## Ga6PAs5 [C2, #5]
GFN1-xTB (tight binding) results
bulk modulus: 58 GPa

## Mg2GeO4 [I-42d]
rigid-ion Morse (force field) results
bulk modulus: 104 GPa
measured: Mg2GeO4 (olivine, Pnma): bulk modulus 120 GPa (single crystal, 298 K, adiabatic)

## Zr4CrN5 [R-3m, #166]
MACE-MPA-0 (machine-learned potential) results
bulk modulus: 229 GPa

## CaNbB4 [P6/mmm, #191]
r2SCAN results
bulk modulus: 193 GPa

## Ti5Ir [C2/m, #12]
PBEsol results
bulk modulus: 146 GPa

## BaMgPb [P4/nmm, #129]
HSE06 results
bulk modulus: 30 GPa

## Rb3K2LiAs2 [R-3m, #166]
r2SCAN results
bulk modulus: 15 GPa

## C12H18Cd2Cl4N6Se2 [P-1]
r²SCAN+D3(BJ) results
bulk modulus: 13 GPa